Simulation summary

Compound & Space group & System & Method & Remark & Energy ΔE above the bulk crystal at T = 0 K with diamond-phase Si as the reservoir for atoms in excess of stoichiometry [eV/atom] & Nominal-area surface energy γ (0 K, excess atoms at the chemical potential of bulk Si in the diamond structure) [J/m²] \\
\hline
Pt$_{2}$Si & I4/mmm & suspended (001)-oriented film, 0.7 nm in thickness,, 5 atomic planes thick, silicon outermost on each side & PBEsol on rescaled r²SCAN geometries & not checked against measurements & 0.332 & 1.20 \\